Compound	Symmetry	Case	Method	Result	experiment
In4P2AsSb	Amm2	-	DFT-r2SCAN	shear modulus (VRH average) 28.30 GPa; VRH Young's modulus 72.85 GPa; Poisson's ratio from the Hill-averaged bulk and shear moduli 0.287; HV (empirical estimate) 4.274 GPa; polycrystalline P-wave velocity 4.271 km s⁻¹; aggregate shear-wave velocity VS 2.334 km s⁻¹	-
PdHgP4	No. 7	-	PET-MAD-S 1.6 (machine-learned potential)	shear modulus (VRH average) 27.80 GPa; VRH Young's modulus 74.38 GPa; Poisson's ratio from the Hill-averaged bulk and shear moduli 0.338; polycrystalline P-wave velocity 4.193 km s⁻¹; aggregate shear-wave velocity VS 2.075 km s⁻¹; elastic-constant Debye temperature TD 262.3 K	-
Cd2AsCl	No. 156	-	SevenNet-0 (machine-learned potential)	shear modulus (VRH average) 7.18 GPa; VRH Young's modulus 19.66 GPa; stiffness matrix element C11 51.37 GPa; stiffness matrix element C12 35.92 GPa; stiffness matrix element C13 12.52 GPa; stiffness matrix element C33 26.17 GPa	-
HfWCSi	No. 160	-	PET-MAD-S 1.6 (machine-learned potential)	shear modulus (VRH average) 90.19 GPa; VRH Young's modulus 235.1 GPa; stiffness matrix element C11 298.1 GPa; stiffness matrix element C12 115.0 GPa; stiffness matrix element C13 150.5 GPa; stiffness matrix element C33 391.2 GPa	-
ordered Sc0.5Ga0.25Al0.25N	No. 8	-	PET-OMat-S (machine-learned potential)	shear modulus (VRH average) 121.3 GPa; VRH Young's modulus 302.4 GPa; Poisson's ratio from the Hill-averaged bulk and shear moduli 0.246; polycrystalline P-wave velocity 8.632 km s⁻¹; aggregate shear-wave velocity VS 5.010 km s⁻¹; elastic-constant Debye temperature TD 757.8 K	-
MoRuSi	P-62m	-	PET-OMat-S (machine-learned potential)	shear modulus (VRH average) 103.3 GPa; VRH Young's modulus 271.2 GPa; stiffness matrix element C11 401.7 GPa; stiffness matrix element C12 158.9 GPa; stiffness matrix element C13 180.6 GPa; stiffness matrix element C33 333.9 GPa	-
ordered NaTa0.5Nb0.5O3	No. 146	-	DFT-r2SCAN	shear modulus (VRH average) 67.26 GPa; VRH Young's modulus 172.3 GPa; stiffness matrix element C11 242.5 GPa; stiffness matrix element C12 80.59 GPa; stiffness matrix element C13 78.37 GPa	-
Ta3Ge	No. 223	constrained to the Ta3Sn lattice	PET-OMAD-S (machine-learned potential)	shear modulus (VRH average) 59.20 GPa; VRH Young's modulus 155.3 GPa; stiffness matrix element C11 248.3 GPa; stiffness matrix element C12 82.28 GPa; stiffness matrix element C44 47.08 GPa	-
ordered RbTa0.5Nb0.5O3	No. 25	-	SevenNet-l3i5 (machine-learned potential)	shear modulus (VRH average) 30.82 GPa; VRH Young's modulus 79.43 GPa; Poisson's ratio from the Hill-averaged bulk and shear moduli 0.288; polycrystalline P-wave velocity 4.475 km s⁻¹; aggregate shear-wave velocity VS 2.440 km s⁻¹; elastic-constant Debye temperature TD 313.0 K	-
ordered Bi2Se0.75S0.25	No. 156	-	PET-OMAD-S (machine-learned potential)	shear modulus (VRH average) 14.02 GPa; VRH Young's modulus 38.18 GPa; stiffness matrix element C11 65.88 GPa; stiffness matrix element C12 33.74 GPa; stiffness matrix element C13 38.05 GPa; stiffness matrix element C33 61.42 GPa	-
ordered Sn0.5Si0.25Ge0.25O2	No. 71	-	MACE-MPA-0 (machine-learned potential)	shear modulus (VRH average) 113.0 GPa; VRH Young's modulus 286.3 GPa; Poisson's ratio from the Hill-averaged bulk and shear moduli 0.267; polycrystalline P-wave velocity 7.658 km s⁻¹; aggregate shear-wave velocity VS 4.321 km s⁻¹; elastic-constant Debye temperature TD 650.3 K	-
ordered AuInSe0.5S1.5	No. 5	-	DFT-r2SCAN	shear modulus (VRH average) 12.11 GPa; VRH Young's modulus 30.90 GPa; Poisson's ratio from the Hill-averaged bulk and shear moduli 0.275; polycrystalline P-wave velocity 2.453 km s⁻¹; aggregate shear-wave velocity VS 1.366 km s⁻¹	-
Li2PbTeO6	No. 146	-	SevenNet-l3i5 (machine-learned potential)	shear modulus (VRH average) 60.51 GPa; VRH Young's modulus 150.6 GPa; stiffness matrix element C11 173.5 GPa; stiffness matrix element C12 52.76 GPa; stiffness matrix element C13 63.11 GPa; stiffness matrix element C33 180.1 GPa	-
NbV3O8	P2/m	-	MACE-MPA-0 (machine-learned potential)	shear modulus (VRH average) 72.69 GPa; VRH Young's modulus 189.9 GPa	-
HgMgSeTe	R3m	-	DFT-PBE	shear modulus (VRH average) 12.28 GPa; VRH Young's modulus 33.13 GPa; stiffness matrix element C11 61.13 GPa; stiffness matrix element C12 29.29 GPa; stiffness matrix element C13 23.66 GPa	-
AgAlOSe	No. 160	-	SevenNet-0 (machine-learned potential)	shear modulus (VRH average) 16.69 GPa; VRH Young's modulus 45.39 GPa; stiffness matrix element C11 159.6 GPa; stiffness matrix element C12 99.07 GPa; stiffness matrix element C13 13.44 GPa; stiffness matrix element C33 47.01 GPa	-
GaBAs2	No. 115	constrained to the AlBAs2 lattice	PET-OMAD-S (machine-learned potential)	shear modulus (VRH average) 55.04 GPa; VRH Young's modulus 136.2 GPa; stiffness matrix element C11 172.1 GPa; stiffness matrix element C12 30.86 GPa; stiffness matrix element C13 54.13 GPa; stiffness matrix element C33 156.6 GPa	-
CdHg2Te3	No. 156	-	Stillinger-Weber (force field)	shear modulus (VRH average) 16.15 GPa; VRH Young's modulus 42.99 GPa; stiffness matrix element C11 66.11 GPa; stiffness matrix element C12 31.77 GPa; stiffness matrix element C13 29.47 GPa; stiffness matrix element C33 68.24 GPa	-
ScAlO3 (scandium orthoaluminate)	No. 8	-	DFT-PBEsol	shear modulus (VRH average) 55.72 GPa; VRH Young's modulus 150.0 GPa; Poisson's ratio from the Hill-averaged bulk and shear moduli 0.346; polycrystalline P-wave velocity 7.968 km s⁻¹; aggregate shear-wave velocity VS 3.863 km s⁻¹	ScAlO3 (Pnma): transverse speed of sound 4.86 km/s (polycrystal, bulk density 4.15 g/cm3); ScAlO3 (perovskite, Pnma): shear modulus 140 GPa (isotropic aggregate), longitudinal speed of sound 10.08 km/s (isotropic aggregate value)
Li2InPb	No. 225	-	DFT-PBEsol	shear modulus (VRH average) 18.02 GPa; VRH Young's modulus 46.76 GPa; stiffness matrix element C11 48.65 GPa; stiffness matrix element C12 33.34 GPa; stiffness matrix element C44 31.58 GPa; Poisson's ratio from the Hill-averaged bulk and shear moduli 0.297	-
Ti2TaCu6Pt3	No. 25	-	PET-OMat-S (machine-learned potential)	shear modulus (VRH average) 36.85 GPa; VRH Young's modulus 102.8 GPa; Poisson's ratio from the Hill-averaged bulk and shear moduli 0.394; polycrystalline P-wave velocity 4.168 km s⁻¹; aggregate shear-wave velocity VS 1.741 km s⁻¹; elastic-constant Debye temperature TD 242.4 K	-
ordered LiCaP0.5As0.5	No. 25	-	PET-MAD-S 1.6 (machine-learned potential)	shear modulus (VRH average) 30.68 GPa; VRH Young's modulus 75.52 GPa; Poisson's ratio from the Hill-averaged bulk and shear moduli 0.231; polycrystalline P-wave velocity 5.710 km s⁻¹; aggregate shear-wave velocity VS 3.379 km s⁻¹; elastic-constant Debye temperature TD 406.6 K	-
Cu2ScAlO4	No. 12	-	SevenNet-l3i5 (machine-learned potential)	shear modulus (VRH average) 53.79 GPa; VRH Young's modulus 143.9 GPa	-
LiAsWO6	No. 74	-	PET-MAD-S 1.6+D3(BJ) (machine-learned potential)	shear modulus (VRH average) 99.65 GPa; VRH Young's modulus 241.3 GPa; Poisson's ratio from the Hill-averaged bulk and shear moduli 0.211; polycrystalline P-wave velocity 7.318 km s⁻¹; aggregate shear-wave velocity VS 4.429 km s⁻¹; elastic-constant Debye temperature TD 617.7 K	-